Computed values

formula	system	theory	remark	Arrhenius-form activation energy for release of the gaseous product from the surface at 250 °C [eV]	log10 of the first-order rate constant for desorption of the gaseous product in s⁻¹ at 250 °C
OH-terminated amorphous HfO₂ (6.7 OH nm⁻²)	reaction OH* + OctSH → C8H17S* + H2O (OctSH = 1-octanethiol), 2.39 nm² surface unit cell, gas-phase pressure of 10 Pa	transition-state theory on HSE06-D3(BJ)//r2SCAN+rVV10	not checked against measurements; one patch of a glass that a learned potential made	0.78	9.2